Q: What does r²SCAN+rVV10 give for a free-standing (101) film of 6 cation layers cut from tetragonal (P42/nmc) HfO2 (indexed on a 3.6 × 3.6 × 5.2 Å cell, bare, doped with 2 Y for Hf and 1 O vacancy per 45 Å² cell, dopants in the second cation layer) (remark: this method missed its lab check; the doped film is only metastable; the doped film is only metastable with the dopants in the middle)?
A: The ΔE_seg of Y from the middle of the slab (favorable if < 0) is -0.492 eV per Y.

Q: What does r²SCAN+rVV10 give for an unsupported 7-cation-layer slab model of the (0001) surface of α-Al₂O₃ (corundum, R-3c) (indexed on a 4.8 × 4.8 × 13.0 Å cell, 2×2 cell, bare, doped with 1 Y for Al per 78 Å² cell, dopants in the second cation layer) (remark: this method missed its lab check)?
A: The ΔE_seg of Y from the middle of the slab (favorable if < 0) is -0.142 eV per Y.

Task: estimate the PBEsol on r²SCAN+rVV10 geometries result for a free-standing (-111) film of 6 cation layers cut from monoclinic (P21/c) Hf0.5Zr0.5O2 (Hf and Zr in alternate planes, bare, doped with 2 Y for Hf and 1 O vacancy per 44 Å² cell, dopants in the outermost cation layer) (remark: the same calculation in r2SCAN+rVV10 missed its lab check).
Answer: ΔE_seg of Y from the middle of the slab (favorable if < 0) -1.032 eV per Y

Task: estimate the r²SCAN+rVV10 result for an unsupported (-111) nanosheet comprising 6 cationic layers of m-ZrO₂ (P21/c) (clean surfaces, 2 Y substituting for Zr and 1 O vacancy per 44 Å² cell, dopants in the surface cation layer) (remark: this method missed its lab check).
Answer: ΔE_seg of Y from the middle of the slab (favorable if < 0) -1.004 eV per Y